First-principles data

K2NaLuF6 [I4/m] was studied in LDA (remark: doubtful: it includes the strain energy of another functional's geometry), where its formation energy from the elements equals -3.47 eV/atom.
Ta2WS5Te [P3m1] was studied in HSE06+D3(BJ), where its formation energy from the elements equals -1.00 eV/atom.
Ta4Te5Se3 [Cm] was studied in HSE06+D3(BJ), where its formation energy from the elements equals -0.58 eV/atom.
Within r²SCAN, Ga6PAs4Sb [P3m1] is found to have a formation energy from the elements of -0.39 eV/atom.
Within HSE06, Cu2CaGe2 [I4/mmm] (remark: doubtful: it includes the strain energy of another functional's geometry) is found to have a formation energy from the elements of -0.38 eV/atom.
Within MACE-MPA-0+D3(BJ) (machine-learned potential), Sr6SiGeO2 [Imm2] is found to have a formation energy from the elements of -1.52 eV/atom.
YCdNS [R-3m] was studied in HSE06+D3(BJ), where its formation energy from the elements equals -0.90 eV/atom.
GaNbTiC [P6_3mc] was studied in LDA, where its formation energy from the elements equals -0.73 eV/atom.